{"formula": "Sn₄Ge₆S₂TeSe₇", "sg": "Pm", "xc": "optB86b-vdW", "excess enthalpy over a mechanical mixture of R3m Sn₂Ge₃SSe₄ and R3m Sn₂Ge₃STe₄ [meV atom⁻¹]": 3.904}